SbSe$_{2}$ [R$\bar{3}$m], free-standing 2D crystal, 1 monolayer / r2SCAN-L / E$_{vac}$ − E$_{F}$ 5.29 eV
CaSbO$_{4}$ [P$\bar{1}$], $\mathrm{F_{O}}$ (site 2 of 4), 1 in every 16 substituted / GW (G₀W₀@r2SCAN) / calculated energy of the lowest unoccupied state relative to the highest occupied state 2.051 eV
4H-silicon carbide, $\mathrm{Sn_{C}}$ (site 2 of 2), 1 in every 36 substituted / HSE06 (remark: doubtful: it includes the strain energy of another functional's geometry) / ΔE$_{sub}$ 8.52 eV
FeIr$_{2}$Pt, (100) surface slab, approximately 8 Å thick, with Co on the outermost Fe sites / LDA / E$_{vac}$ − E$_{F}$ 5.49 eV